{"compound": "Ir", "space_group": "Fm-3m", "system": "under (111)[-1-12] shear, all other stress components relaxed", "method": "DFT (r2SCAN)", "remark": "not checked against measurements; in r2SCAN an instability sets in before the peak", "engineering shear strain at peak shear stress [%]": 19.1}